At the r2SCAN ΔSCF on r2SCAN+rVV10 geometries level, a surface Zr atom (bonded to 6 O, and to F and C of the adsorbate; 1.2 Å below the adsorbate-free surface's top heavy atom) beside reacted hexafluorobutadiene (split into C4F4 (on O and Zr) and 2 × F (on Zr)) on bare monoclinic ZrO2(-111) (coverage 0.75 per nm²) (remark: its lab check passed, but had no case like this; its calibration, in a metal, may not carry over; other products may be lower; less sure for a transition metal in a compound) shows a binding energy Eb of the zirconium 3d5/2 level with respect to the vacuum level of the surface without adsorbates (calibrated to one measured line) of 186.76 eV.